Calculated properties

Compound & Space group & Case & Method & Remark & Computed electronic band gap [eV] \\
\hline
W3MoS5Se3 & P3m1 & - & LDA & - & 0.59 \\
intermetallic Hf$_6$Ag$_5$Au & Cmm2, No. 35 & - & PBEsol & - & 0.00 \\
La$_2$MnO$_4$ (lanthanum manganese oxide) & I4/mmm, No. 139 & - & HSE06 & doubtful: the run may have ended in a false, metastable or unconverged electronic or spin state & 2.18 \\
CsBeBr3 & Cmc21 & - & DD-RSH-CAM & - & 7.69 \\
SrMgGe (strontium magnesium germanide) & Pnma, No. 62 & - & r2SCAN+D3(BJ) & - & 0.29 \\
Y2NiAg & Amm2 & +4.5% shear strain between [001] and [100] & PBEsol & - & 0.00 \\
intermetallic ZrAuIn$_2$ & P4/mmm, No. 123 & - & OFR2 & - & 0.00 \\
In$_2$SnI$_4$ (indium tin iodide) & C2/m, No. 12 & under 2 GPa & HSE06 & - & 0.84 \\
In3AlAsSb3 & Amm2 & - & rVV10 & - & 0.00 \\
tetragonal SiS2 & I-42d & -0.5% uniaxial strain along [100] & MN12-SX & - & 4.12 \\
Mg$_5$CdO$_6$ (magnesium cadmium oxide) & P2/m, No. 10 & - & r²SCAN & - & 3.60 \\
ordered CuIn$_{0.5}$Al$_{0.5}$SeS & P1, No. 1 & - & TASK & - & 1.45 \\